Al1 Ca1 Ga3 O7 in P1, +2% axial strain along [010] at fixed cross-section / HSE06 / mean NN distance: 1.844 Å / shortest O nearest-neighbour distance: 1.736 Å / longest O–neighbour distance in the first coordination sphere: 1.896 Å
Ba2AlNbO6 (barium aluminum niobate) in Fm-3m, +3% axial strain along [111] at fixed cross-section / r²SCAN / mean NN distance: 2.168 Å / shortest Al nearest-neighbour distance: 2.001 Å / longest Al–neighbour distance in the first coordination sphere: 2.001 Å
ordered CuIn0.5Ga0.5S2 in I-4, under +3.6% shear between [001] and [110] / HSE06 / mean NN distance: 2.327 Å / shortest Cu nearest-neighbour distance: 2.323 Å / longest Cu–neighbour distance in the first coordination sphere: 2.352 Å
fluorite-type cobalt disilicide, +2% biaxial strain in (111), no Poisson relaxation / r²SCAN / mean NN distance: 2.319 Å / shortest Co nearest-neighbour distance: 2.319 Å / longest Co–neighbour distance in the first coordination sphere: 2.337 Å
Ag2 Be1 Sn1 Te4 in I-42m, under +2.25% shear between [100] and [001] / r²SCAN / mean NN distance: 2.596 Å / shortest Ag nearest-neighbour distance: 2.769 Å / longest Ag–neighbour distance in the first coordination sphere: 2.773 Å
Mn4STe3 in R3m, on the lattice of Zn4STe3 / r²SCAN / mean NN distance: 2.538 Å / ⟨dNN⟩ (Mn site, 4-fold coordination): 2.585 Å
C4 Hf1 Si3 in Amm2, constrained to the TiSi3C4 lattice / r²SCAN / mean NN distance: 1.882 Å / ⟨dNN⟩ (Hf site, 4-fold coordination): 2.054 Å
BaHfBi2 in R-3m, +2% biaxial strain in the (0001) plane, other dimensions held / r²SCAN / mean NN distance: 3.189 Å / shortest Ba nearest-neighbour distance: 3.553 Å / longest Ba–neighbour distance in the first coordination sphere: 3.553 Å
LuTaO4 (lutetium orthotantalate) in Cmcm, constrained to the LuVO4 lattice / r²SCAN / mean NN distance: 1.888 Å / ⟨dNN⟩ (Ta site, 4-fold coordination): 1.840 Å
Ca3SnSe4 in P4/mmm, -2.4% biaxial strain in the (001) plane, other dimensions held / HSE06 / mean NN distance: 2.911 Å / shortest Se nearest-neighbour distance: 2.911 Å / longest Se–neighbour distance in the first coordination sphere: 3.015 Å
Nb2 Si6 W1 in C222, constrained to the V2WSi6 lattice / r²SCAN / mean NN distance: 2.482 Å / ⟨dNN⟩ (Nb site, 10-fold coordination): 2.591 Å
Rh1 Sn2 in I4/mcm, +2% biaxial strain in (001), no Poisson relaxation / r²SCAN / mean NN distance: 2.841 Å / shortest Rh nearest-neighbour distance: 2.841 Å / longest Rh–neighbour distance in the first coordination sphere: 2.855 Å
Ba2Te3S in P1 / r²SCAN (remark: doubtful: the k-mesh, or the interpolation on it, may be too coarse) / mean NN distance: 2.940 Å / average Te nearest-neighbor distance: 2.791 Å
Ag1 Au6 Li1 in Cmmm, +1.5% axial strain along [010] at fixed cross-section / r²SCAN / mean NN distance: 2.847 Å / shortest Ag nearest-neighbour distance: 2.862 Å / longest Ag–neighbour distance in the first coordination sphere: 2.928 Å
C1 La1 Mo2 Si2 in P4/mmm, +2.4% axial strain along [110] at fixed cross-section / r²SCAN / mean NN distance: 2.359 Å / shortest La nearest-neighbour distance: 2.740 Å / longest La–neighbour distance in the first coordination sphere: 2.740 Å
Cl1 H2 Lu1 in R-3m, constrained to the LuH2Br lattice / r2SCAN+D3(BJ) / mean NN distance: 2.264 Å / ⟨dNN⟩ (Cl site, 7-fold coordination): 2.784 Å
Co2 Cu1 Ti2 in Immm, constrained to the Ti2Co2Al lattice / r²SCAN / mean NN distance: 2.336 Å / ⟨dNN⟩ (Cu site, 4-fold coordination): 2.454 Å
NaCl-type caesium fluoride, +2.25% biaxial strain in (001), no Poisson relaxation / r²SCAN / mean NN distance: 3.007 Å / shortest F nearest-neighbour distance: 3.007 Å / longest F–neighbour distance in the first coordination sphere: 3.075 Å
Hf1 N4 V1 Zr2 in I4/mmm, constrained to the HfZr2NbN4 lattice / r²SCAN / mean NN distance: 2.262 Å / ⟨dNN⟩ (V site, 6-fold coordination): 2.267 Å
Cs2 Sn1 Te4 Zn2 in C2/m, constrained to the Cs2Cd2SnTe4 lattice / r²SCAN / mean NN distance: 3.005 Å / ⟨dNN⟩ (Zn site, 4-fold coordination): 2.747 Å
Hf1 Pt1 S8 Sn2 in C2/m, +3% biaxial strain in (100), no Poisson relaxation / HSE06 / mean NN distance: 2.468 Å / shortest Sn nearest-neighbour distance: 2.567 Å / longest Sn–neighbour distance in the first coordination sphere: 2.620 Å
ZrS (zirconium monosulfide) in P4/nmm, +2% biaxial strain in (001), no Poisson relaxation / r²SCAN / mean NN distance: 2.663 Å / shortest S nearest-neighbour distance: 2.663 Å / longest S–neighbour distance in the first coordination sphere: 2.875 Å
Se4 Sn2 Te2 V1 in C2/m, constrained to the VPt2Se4Te2 lattice / r2SCAN+rVV10 / mean NN distance: 2.580 Å / ⟨dNN⟩ (Sn site, 6-fold coordination): 2.735 Å
PtSi in Pm-3m, on the lattice of RuSi / r²SCAN / mean NN distance: 2.523 Å / ⟨dNN⟩ (Pt site, 8-fold coordination): 2.523 Å
Al2 Ga1 N6 Sc3 in P-3m1, constrained to the Sc3InAl2N6 lattice / r²SCAN / mean NN distance: 2.173 Å / ⟨dNN⟩ (Ga site, 6-fold coordination): 2.173 Å
Mo3 S1 Se4 Te1 in Cm, -3.6% biaxial strain in (100), no Poisson relaxation / r2SCAN+D3(BJ) / mean NN distance: 2.481 Å / shortest Se nearest-neighbour distance: 2.494 Å / longest Se–neighbour distance in the first coordination sphere: 2.522 Å
Ga1 Pt3 in Pm-3m, constrained to the Pt3Sn lattice / r²SCAN / mean NN distance: 2.846 Å / ⟨dNN⟩ (Ga site, 12-fold coordination): 2.846 Å
InTaO4 (indium orthotantalate) in I4_1/a, constrained to the BiTaO4 lattice / r²SCAN / mean NN distance: 1.978 Å / ⟨dNN⟩ (In site, 8-fold coordination): 2.423 Å
CsCdInBr2Cl4 in C2, on the lattice of CsZnInBr2Cl4 / r²SCAN / mean NN distance: 2.655 Å / ⟨dNN⟩ (Cd site, 6-fold coordination): 2.656 Å
MgPdCuGa in F-43m, on the lattice of MgPdCuSi / r²SCAN / mean NN distance: 2.617 Å / ⟨dNN⟩ (Ga site, 8-fold coordination): 2.617 Å
Mg2Cd3Se5 in R-3m, on the lattice of Mg2Cd3S5 / r²SCAN / mean NN distance: 2.670 Å / ⟨dNN⟩ (Se site, 6-fold coordination): 2.681 Å
BaAuInGe2 in I-4m2, on the lattice of BaAuAgGe2 / r²SCAN / mean NN distance: 2.779 Å / ⟨dNN⟩ (In site, 4-fold coordination): 2.717 Å